As2Se3 (arsenic selenide) (space group C2/m), Si_i
functional: DD-RSH-CAM
remark: a further charge may be stable; a charge may not be stable; a lower state may be missing; this method missed its lab check
upper limit of the stable charge-state range: 4 e

alpha-SnO (space group P4/nmm), interstitial Li
functional: DD-RSH-CAM
remark: a lower state may be missing; this method missed its lab check
upper limit of the stable charge-state range: 1 e
lowest value of q among the stable charge states: 0.00 e

2H-molybdenum disulphide (space group P63/mmc), As_i
functional: r²SCAN+rVV10 with HSE06 band edges
remark: a lower state may be missing; a charge may not be stable; a further charge may be stable
upper limit of the stable charge-state range: 3 e

alpha-molybdenum ditelluride, Cl_Te
functional: hybrid DFT (HSE06)
remark: a lower state may be missing; a further charge may be stable; this method missed its lab check
upper limit of the stable charge-state range: 1 e
lowest value of q among the stable charge states: 0.00 e